First-principles data

formula; space group; theory; result
YAu2Al3; P6/mmm; DFT (r2SCAN); "field gradient Vzz (Y) 3.72 ×10²¹ V/m²; field gradient's asymmetry (Y) 0.00; field gradient Vzz (Al) -0.53 ×10²¹ V/m²; field gradient's asymmetry (Al) 0.29; quadrupole coupling size (Al) 1.87 MHz; highest NQR line (Al) 0.553 MHz"
HfNi2ZnAl4; I4/mmm; DFT (r2SCAN); "field gradient Vzz (Al) 2.11 ×10²¹ V/m²; field gradient's asymmetry (Al) 0.38; quadrupole coupling size (Al) 7.46 MHz; highest NQR line (Al) 2.18 MHz"
Ag5Zn2F12; C2/m; DFT (r2SCAN); "field gradient Vzz (Zn) -1.99 ×10²¹ V/m²; field gradient's asymmetry (Zn) 0.48; quadrupole coupling size (Zn) 5.88 MHz; highest NQR line (Zn) 1.69 MHz"
Na4In3GaS8; R-3m; DFT (r2SCAN); "field gradient Vzz (In) 1.54 ×10²¹ V/m²; field gradient's asymmetry (In) 0.26; quadrupole coupling size (In) 28.8 MHz; highest NQR line (In) 4.77 MHz; field gradient Vzz (Ga) 0.45 ×10²¹ V/m²; field gradient's asymmetry (Ga) 0.00"
Ba2PdZnAl6; R-3m; DFT (r2SCAN); "field gradient Vzz (Ba) -10.6 ×10²¹ V/m²; field gradient's asymmetry (Ba) 0.00; quadrupole coupling size (Ba) 60.3 MHz; highest NQR line (Ba) 30.2 MHz; field gradient Vzz (Pd) 0.44 ×10²¹ V/m²; field gradient's asymmetry (Pd) 0.00"
Y2Pd4CuAs3; P-4m2; DFT (r2SCAN); "field gradient Vzz (Y) -2.02 ×10²¹ V/m²; field gradient's asymmetry (Y) 0.50; field gradient Vzz (Cu) 1.74 ×10²¹ V/m²; field gradient's asymmetry (Cu) 0.00; quadrupole coupling size (Cu) 9.27 MHz; highest NQR line (Cu) 4.63 MHz"
CaBiIn2O6; R3; DFT (r2SCAN); "field gradient Vzz (Ca) 2.20 ×10²¹ V/m²; field gradient's asymmetry (Ca) 0.00; quadrupole coupling size (Ca) 2.17 MHz; highest NQR line (Ca) 0.464 MHz; field gradient Vzz (Bi) -3.29 ×10²¹ V/m²; field gradient's asymmetry (Bi) 0.00"
Ba2FeRuO6; Fm-3m; r2SCAN+U; "field gradient Vzz (Ru) -0.143 ×10²¹ V/m²; field gradient's asymmetry (Ru) 0.00; quadrupole coupling size (Ru) 1.59 MHz; highest NQR line (Ru) 0.476 MHz; field gradient Vzz (O) 9.37 ×10²¹ V/m²; field gradient's asymmetry (O) 0.00"
CaTi2S4; C2/m; DFT (r2SCAN); "field gradient Vzz (Ca) -2.79 ×10²¹ V/m²; field gradient's asymmetry (Ca) 0.54; quadrupole coupling size (Ca) 2.75 MHz; highest NQR line (Ca) 0.571 MHz; field gradient Vzz (Ti) -3.33 ×10²¹ V/m²; field gradient's asymmetry (Ti) 0.01"
Mg3Ag2Zn2P4; P-3m1; DFT (r2SCAN); "field gradient Vzz (Ag) 17.8 ×10²¹ V/m²; field gradient's asymmetry (Ag) 0.00; field gradient Vzz (Zn) -0.57 ×10²¹ V/m²; field gradient's asymmetry (Zn) 0.00; quadrupole coupling size (Zn) 1.68 MHz; highest NQR line (Zn) 0.503 MHz"
Th3P4-type La3S4; -; DFT (r2SCAN); "field gradient Vzz (La) 5.04 ×10²¹ V/m²; field gradient's asymmetry (La) 0.00; quadrupole coupling size (La) 25.1 MHz; highest NQR line (La) 5.38 MHz; field gradient Vzz (S) 1.47 ×10²¹ V/m²; field gradient's asymmetry (S) 0.00"
RbHgI; P4/nmm; r2SCAN+rVV10; "field gradient Vzz (Rb) 3.01 ×10²¹ V/m²; field gradient's asymmetry (Rb) 0.00; quadrupole coupling size (Rb) 9.70 MHz; highest NQR line (Rb) 4.85 MHz; field gradient Vzz (I) 1.01 ×10²¹ V/m²; field gradient's asymmetry (I) 0.00"